Computed values

Formula & Symmetry & Theory & Mean atomic volume [A^3/atom] \\
\hline
tetragonal ScSi2NbO8 & I-4, no. 82 & r2SCAN & 9.4 \\